Simulation summary

According to LDA, trigonal Ba₂Bi₂Te₅ in P-3m1, #164 has a formation energy of -0.60 eV per atom.
According to SevenNet-l3i5 (machine-learned potential), tetragonal BaH₂GeO₄ in I-42d, #122 has a formation energy of -1.82 eV per atom.